compound, space group, theory, net moment [μB/atom]
CdAl2O4, Pnma, r²SCAN, 0.0